First-principles data

α-quartz SiO₂, boron dopant on a silicon site (B_{Si}), charge +1, spin 1, about C2 symmetry, nucleus: O with 1 B at 1.41 Å and 1 Si at 1.66 Å, 2.2 Å from the atom with the most spin, mean of 2 alike by DD-PBE0 on HSE06 geometries (remark: a lower, rearranged state exists; HSE06, which gave the structure, may spread the hole too far) -> isotropic ¹⁷O hyperfine constant A_iso -30.7 MHz, A_dip(¹⁷O) (A∥ = A_iso + 2A_dip) -23.6 MHz, ¹⁷O NQCC 5.88 MHz, local spin population from Voronoi analysis 0.289 electrons